[PBE] RuCoNi2Si8 [No. 65], +2.25% (001) biaxial strain, out-of-plane dimension fixed: density of states within about 0.4 eV of the Fermi energy = 0.296 states/eV per atom, energy relative to the unstrained structure = 13.45 meV atom⁻¹, direction-averaged in-plane stress σip (positive for tension) = 6.835 GPa
[LDA] WMo2N3 [No. 187], biaxial ε∥ = +1%, (11-20) plane: density of states within about 0.4 eV of the Fermi energy = 0.486 states/eV per atom
[PBEsol] PdNi [No. 227]: density of states within about 0.4 eV of the Fermi energy = 1.482 states/eV per atom, near-EF spin polarization = -59.94 %, largest single-site spin moment (m_max) = 0.809 μB, total-energy difference E − E(ordered R-3m) = 8.616 meV atom⁻¹
[LDA] NbW2MoS8 [No. 25], biaxial ε∥ = +3%, (010) plane: density of states within about 0.4 eV of the Fermi energy = 0.227 states/eV per atom, energy relative to the unstrained structure = 26.77 meV atom⁻¹, direction-averaged in-plane stress σip (positive for tension) = 7.938 GPa
[PBEsol] Hf2TaNbC4 [No. 44]: density of states within about 0.4 eV of the Fermi energy = 0.278 states/eV per atom
[r2SCAN+rVV10] AuAg9In2 [No. 65]: density of states within about 0.4 eV of the Fermi energy = 0.278 states/eV per atom
[PBE] Ni2CuSn [No. 123], P4/mmm configuration, 67% heteroatomic pairs: density of states within about 0.4 eV of the Fermi energy = 0.559 states/eV per atom, total-energy difference E − E(ordered Fm-3m) = 62.96 meV atom⁻¹
[PBEsol] TiNbCo4 [Pmma], +2.4% biaxial strain in the (010) plane: density of states within about 0.4 eV of the Fermi energy = 1.476 states/eV per atom, near-EF spin polarization = -15.41 %, largest single-site spin moment (m_max) = 0.707 μB, energy relative to the unstrained structure = 16.91 meV atom⁻¹, direction-averaged in-plane stress σip (positive for tension) = 8.758 GPa
[PBEsol] Zr7C3N4 [No. 12], biaxial ε∥ = +0.8%, (001) plane: density of states within about 0.4 eV of the Fermi energy = 0.270 states/eV per atom
[PBEsol] Cu2GeSe3 [No. 8]: density of states within about 0.4 eV of the Fermi energy = 0.400 states/eV per atom, total-energy difference E − E(ordered Cc) = 51.90 meV atom⁻¹
[AM05] Ti2PtNiSi2 [No. 11], +3.38% shear, axes [100] and [010] (remark: doubtful: the average over energy may be far from the value at the Fermi level itself, and can even change the other way): density of states within about 0.4 eV of the Fermi energy = 0.511 states/eV per atom
[SCAN] Si8C3Ge5 [Pm]: density of states within about 0.4 eV of the Fermi energy = 0.113 states/eV per atom